ordered Ta0.5Nb0.5Si2 (C2/m) | DFT-r2SCAN | Vzz at the Ta nucleus: -3.40 ×10²¹ V/m² | asymmetry parameter of the electric field gradient at Ta: 0.15 | magnitude of the Ta quadrupole coupling constant: 261 MHz | highest Ta NQR frequency: 55.8 MHz | Vzz at the Nb nucleus: -0.85 ×10²¹ V/m² | asymmetry parameter of the electric field gradient at Nb: 0.28
LaSc4Si4 (P212121) | DFT-r2SCAN | Vzz at the La nucleus: 8.67 ×10²¹ V/m² | asymmetry parameter of the electric field gradient at La: 0.11 | magnitude of the La quadrupole coupling constant: 43.2 MHz | highest La NQR frequency: 9.24 MHz
RbAg2TaTe4 (Ama2) | r2SCAN+rVV10 | Vzz at the Rb nucleus: -1.63 ×10²¹ V/m² | asymmetry parameter of the electric field gradient at Rb: 0.35 | magnitude of the Rb quadrupole coupling constant: 5.26 MHz | highest Rb NQR frequency: 2.68 MHz | Vzz at the Ta nucleus: -4.13 ×10²¹ V/m² | asymmetry parameter of the electric field gradient at Ta: 0.74
eta-carbide W4Co2C | DFT-r2SCAN | Vzz at the Co nucleus: -0.70 ×10²¹ V/m² | asymmetry parameter of the electric field gradient at Co: 0.00 | magnitude of the Co quadrupole coupling constant: 7.06 MHz | highest Co NQR frequency: 1.51 MHz | Vzz at the C nucleus: -0.11 ×10²¹ V/m² | asymmetry parameter of the electric field gradient at C: 0.00
C10H12Co2N2O10 (P21/c) | r2SCAN+rVV10 | Vzz at the N nucleus: -7.92 ×10²¹ V/m² | asymmetry parameter of the electric field gradient at N: 0.46 | magnitude of the N quadrupole coupling constant: 3.91 MHz | highest N NQR frequency: 3.38 MHz | Vzz at the Co nucleus: 11.0 ×10²¹ V/m² | asymmetry parameter of the electric field gradient at Co: 0.65
V2RhIr (Cmmm) | DFT-r2SCAN | Vzz at the V nucleus: 1.85 ×10²¹ V/m² | asymmetry parameter of the electric field gradient at V: 0.65 | magnitude of the V quadrupole coupling constant: 2.32 MHz | highest V NQR frequency: 0.476 MHz | Vzz at the Rh nucleus: 4.30 ×10²¹ V/m² | asymmetry parameter of the electric field gradient at Rh: 0.76
Ni2IrPdSi2 (P4mm) | DFT-r2SCAN | Vzz at the Ni nucleus: 1.93 ×10²¹ V/m² | asymmetry parameter of the electric field gradient at Ni: 0.41 | magnitude of the Ni quadrupole coupling constant: 7.56 MHz | highest Ni NQR frequency: 3.88 MHz | Vzz at the Pd nucleus: -4.88 ×10²¹ V/m² | asymmetry parameter of the electric field gradient at Pd: 0.00
LaYRhPd (Amm2) | DFT-r2SCAN | Vzz at the La nucleus: -6.02 ×10²¹ V/m² | asymmetry parameter of the electric field gradient at La: 0.57 | magnitude of the La quadrupole coupling constant: 30.0 MHz | highest La NQR frequency: 6.21 MHz | Vzz at the Y nucleus: 2.33 ×10²¹ V/m² | asymmetry parameter of the electric field gradient at Y: 0.71
Na2CeTiS4 (P2/m) | DFT-r2SCAN | Vzz at the Ti nucleus: 5.77 ×10²¹ V/m² | asymmetry parameter of the electric field gradient at Ti: 0.55 | magnitude of the Ti quadrupole coupling constant: 34.4 MHz | highest Ti NQR frequency: 7.15 MHz
LiCaOCl (P63mc) | DFT-r2SCAN | Vzz at the Li nucleus: -0.38 ×10²¹ V/m² | asymmetry parameter of the electric field gradient at Li: 0.00 | magnitude of the Li quadrupole coupling constant: 0.366 MHz | highest Li NQR frequency: 0.183 MHz | Vzz at the Ca nucleus: 6.16 ×10²¹ V/m² | asymmetry parameter of the electric field gradient at Ca: 0.00
Y2Pt4Ga3Si (P-4m2) | DFT-r2SCAN | Vzz at the Y nucleus: 4.23 ×10²¹ V/m² | asymmetry parameter of the electric field gradient at Y: 0.20 | Vzz at the Si nucleus: -0.99 ×10²¹ V/m² | asymmetry parameter of the electric field gradient at Si: 0.00
BaNi2Bi2 (I4/mmm) | DFT-r2SCAN | Vzz at the Ba nucleus: -3.31 ×10²¹ V/m² | asymmetry parameter of the electric field gradient at Ba: 0.00 | magnitude of the Ba quadrupole coupling constant: 18.9 MHz | highest Ba NQR frequency: 9.44 MHz | Vzz at the Bi nucleus: 42.0 ×10²¹ V/m² | asymmetry parameter of the electric field gradient at Bi: 0.00
SrLa2B18 (P4/mmm) | DFT-r2SCAN | Vzz at the La nucleus: -0.07 ×10²¹ V/m² | asymmetry parameter of the electric field gradient at La: 0.00 | magnitude of the La quadrupole coupling constant: 0.342 MHz | highest La NQR frequency: 0.073 MHz
CsTlMo2O8 (P-3m1) | DFT-r2SCAN | Vzz at the Mo nucleus: 1.59 ×10²¹ V/m² | asymmetry parameter of the electric field gradient at Mo: 0.00 | magnitude of the Mo quadrupole coupling constant: 0.847 MHz | highest Mo NQR frequency: 0.254 MHz
ordered Mg0.75Cd0.25O (Cmmm) | DFT-r2SCAN | Vzz at the Cd nucleus: 2.70 ×10²¹ V/m² | asymmetry parameter of the electric field gradient at Cd: 0.56
La5InTe4 (I4/m) | r2SCAN+rVV10 | Vzz at the In nucleus: 3.88 ×10²¹ V/m² | asymmetry parameter of the electric field gradient at In: 0.00 | magnitude of the In quadrupole coupling constant: 72.4 MHz | highest In NQR frequency: 12.1 MHz | Vzz at the Te nucleus: 2.78 ×10²¹ V/m² | asymmetry parameter of the electric field gradient at Te: 0.47
C12H7LaN2O7 (Cc) | r2SCAN+rVV10 | Vzz at the La nucleus: -11.2 ×10²¹ V/m² | asymmetry parameter of the electric field gradient at La: 0.24 | magnitude of the La quadrupole coupling constant: 55.5 MHz | highest La NQR frequency: 11.8 MHz
C7H9ClN4O4S (P-1) | r2SCAN+rVV10 | Vzz at the S nucleus: 20.8 ×10²¹ V/m² | asymmetry parameter of the electric field gradient at S: 0.63 | magnitude of the S quadrupole coupling constant: 35.0 MHz | highest S NQR frequency: 18.6 MHz | Vzz at the Cl nucleus: -0.42 ×10²¹ V/m² | asymmetry parameter of the electric field gradient at Cl: 0.81
LiAc2RuO6 (P21/c) | DFT-r2SCAN | Vzz at the Ru nucleus: 0.56 ×10²¹ V/m² | asymmetry parameter of the electric field gradient at Ru: 0.87 | magnitude of the Ru quadrupole coupling constant: 6.27 MHz | highest Ru NQR frequency: 1.70 MHz
ordered Cs0.75Na0.25Pb (Cmcm) | DFT-r2SCAN | Vzz at the Na nucleus: -1.50 ×10²¹ V/m² | asymmetry parameter of the electric field gradient at Na: 0.06 | magnitude of the Na quadrupole coupling constant: 3.77 MHz | highest Na NQR frequency: 1.89 MHz
CaCu2ZnSi (Imm2) | DFT-r2SCAN | Vzz at the Ca nucleus: 0.98 ×10²¹ V/m² | asymmetry parameter of the electric field gradient at Ca: 0.75 | magnitude of the Ca quadrupole coupling constant: 0.969 MHz | highest Ca NQR frequency: 0.195 MHz | Vzz at the Zn nucleus: -2.20 ×10²¹ V/m² | asymmetry parameter of the electric field gradient at Zn: 0.16
LaAg4In (F-43m) | DFT-r2SCAN | Vzz at the La nucleus: 0.00 ×10²¹ V/m² | Vzz at the Ag nucleus: -9.26 ×10²¹ V/m² | asymmetry parameter of the electric field gradient at Ag: 0.00 | Vzz at the In nucleus: 0.00 ×10²¹ V/m²
CoInSn (Fddd) | DFT-r2SCAN | Vzz at the Co nucleus: 2.42 ×10²¹ V/m² | asymmetry parameter of the electric field gradient at Co: 0.35 | magnitude of the Co quadrupole coupling constant: 24.5 MHz | highest Co NQR frequency: 5.19 MHz | Vzz at the In nucleus: -16.8 ×10²¹ V/m² | asymmetry parameter of the electric field gradient at In: 1
Pd2Pt6Zn (P42/mnm) | DFT-r2SCAN | Vzz at the Pd nucleus: -0.70 ×10²¹ V/m² | asymmetry parameter of the electric field gradient at Pd: 0.30 | magnitude of the Pd quadrupole coupling constant: 11.2 MHz | highest Pd NQR frequency: 3.31 MHz | Vzz at the Zn nucleus: -0.48 ×10²¹ V/m² | asymmetry parameter of the electric field gradient at Zn: 0.66
Cr2GaC (P63/mmc) | DFT-r2SCAN | Vzz at the Cr nucleus: 1.28 ×10²¹ V/m² | asymmetry parameter of the electric field gradient at Cr: 0.00 | magnitude of the Cr quadrupole coupling constant: 4.64 MHz | highest Cr NQR frequency: 2.32 MHz | Vzz at the Ga nucleus: -14.9 ×10²¹ V/m² | asymmetry parameter of the electric field gradient at Ga: 0.00
YCoSn (P-62m) | DFT-r2SCAN | Vzz at the Y nucleus: 0.96 ×10²¹ V/m² | asymmetry parameter of the electric field gradient at Y: 0.21 | Vzz at the Sn nucleus: 8.04 ×10²¹ V/m² | asymmetry parameter of the electric field gradient at Sn: 0.36
MgMnF4 (Cmmm) | r2SCAN+U | Vzz at the Mg nucleus: 1.15 ×10²¹ V/m² | asymmetry parameter of the electric field gradient at Mg: 0.20 | magnitude of the Mg quadrupole coupling constant: 5.55 MHz | highest Mg NQR frequency: 1.65 MHz | Vzz at the Mn nucleus: 1.02 ×10²¹ V/m² | asymmetry parameter of the electric field gradient at Mn: 0.39
La5Fe3Ga2 (I213) | DFT-r2SCAN | Vzz at the Fe nucleus: 6.81 ×10²¹ V/m² | asymmetry parameter of the electric field gradient at Fe: 0.30 | Vzz at the Ga nucleus: 4.94 ×10²¹ V/m² | asymmetry parameter of the electric field gradient at Ga: 0.27 | magnitude of the Ga quadrupole coupling constant: 20.4 MHz | highest Ga NQR frequency: 10.3 MHz
Mg2CdAs2 (P3m1) | DFT-r2SCAN | Vzz at the Cd nucleus: 0.95 ×10²¹ V/m² | asymmetry parameter of the electric field gradient at Cd: 0.00
Nb3NiN (Cmcm) | DFT-r2SCAN | Vzz at the Ni nucleus: -5.67 ×10²¹ V/m² | asymmetry parameter of the electric field gradient at Ni: 0.47 | magnitude of the Ni quadrupole coupling constant: 22.2 MHz | highest Ni NQR frequency: 11.5 MHz | Vzz at the N nucleus: -0.87 ×10²¹ V/m² | asymmetry parameter of the electric field gradient at N: 0.80
K3AlSb2 (Ibam) | r2SCAN+rVV10 | Vzz at the Al nucleus: -0.164 ×10²¹ V/m² | asymmetry parameter of the electric field gradient at Al: 0.06 | magnitude of the Al quadrupole coupling constant: 0.580 MHz | highest Al NQR frequency: 0.174 MHz | Vzz at the Sb nucleus: -17.0 ×10²¹ V/m² | asymmetry parameter of the electric field gradient at Sb: 0.26
MnAl2WO8 (Cmmm) | r2SCAN+U | Vzz at the Mn nucleus: -6.98 ×10²¹ V/m² | asymmetry parameter of the electric field gradient at Mn: 0.36 | magnitude of the Mn quadrupole coupling constant: 55.7 MHz | highest Mn NQR frequency: 16.3 MHz | Vzz at the Al nucleus: 2.31 ×10²¹ V/m² | asymmetry parameter of the electric field gradient at Al: 0.41